Simulation summary

[DFT (r2SCAN)] CoO(OH) in Pmn2₁, No. 31: computed energy band gap = 1.17 eV